{"compound": "AlV4Se8", "space_group": "F-43m", "method": "DFT (r2SCAN)", "lattice constant a [Å]": 10.20, "density [g/cm³]": 5.392, "mean distance to the nearest neighbour [Å]": 2.414, "shortest distance between two atoms [Å]": 2.396}
{"compound": "vacancy-ordered double perovskite RuK2Br6", "system": "neutral V_Ru, 36 atoms per supercell", "method": "DFT-PBEsol", "density of states within about 0.4 eV of the Fermi level [states/eV per atom]": 0.756, "spin polarisation near the Fermi level [%]": -44.59, "net spin moment of the cell [μB]": 9.974, "largest spin moment on one atom [μB]": 1.519}
{"compound": "Pb4SSe2Te(11-20)", "space_group": "R3m", "system": "6.5 Å slab", "method": "hybrid DFT (HSE06)", "mean distance to the nearest neighbour [Å]": 2.759, "distance between the film's outermost nuclei [Å]": 4.703, "shortest distance between two atoms [Å]": 2.503}
{"compound": "NiPd3Co2", "space_group": "P1", "method": "DFT (r2SCAN)", "density of states within about 0.4 eV of the Fermi level [states/eV per atom]": 0.875, "spin polarisation near the Fermi level [%]": -67.12, "largest spin moment on one atom [μB]": 2.160}
{"compound": "In3GaP2Sb2", "space_group": "R3m", "method": "PET-MAD-S 1.6 (machine-learned potential)", "lowest optical phonon at the zone centre (negative if imaginary) [cm⁻¹]": 32.50}
{"compound": "Pd2HfO6", "space_group": "P-31m", "method": "GW (G0W0 from r2SCAN)", "calculated band gap [eV]": 2.5}
{"compound": "Zr2Mg", "space_group": "C2/m", "system": "Sc_Zr, 1 of 24 replaced", "method": "DFT-PBEsol", "substitution energy [eV]": -0.2}
{"compound": "AgV4S8(0 0 1)", "space_group": "I-4m2", "system": "4.8 Å slab", "method": "DFT-PBEsol", "density of states within about 0.2 eV of the Fermi level [states/eV per atom]": 0.662, "spin polarisation near the Fermi level [%]": 95.10, "largest spin moment on one atom [μB]": 1.139}